cubic W2CrMn (#225) by r2SCAN (remark: doubtful) → Debye characteristic temperature from elastic data 421.2 K
tetragonal MoFe2Ni5 (#139) by SCAN+rVV10 (remark: doubtful: it includes the strain energy of another functional's geometry) → formation energy 0.05 eV/atom